Compound & Symmetry & Case & Functional & Remark & Smallest-magnitude principal value of the ¹⁷O hyperfine tensor [MHz] & ¹⁷O principal hyperfine coupling constant (middle by magnitude) [MHz] & Largest-magnitude principal value of the ¹⁷O hyperfine tensor [MHz] & Core spin-polarisation contribution to A$_{iso}$(¹⁷O) [MHz] \\
\hline
monoclinic HfO$_{2}$ & P2$_{1}$/c & Na$_{Hf}$, charge -2, spin 1/2, about C1 symmetry, nucleus: O with 1 O at 2.15 Å and 4 Hf at 2.19 to 2.31 Å, 2.15 Å from the atom with the most spin & HSE06 & this charge is never the stable one & -22.4 & -23.1 & -158 & 38.1 \\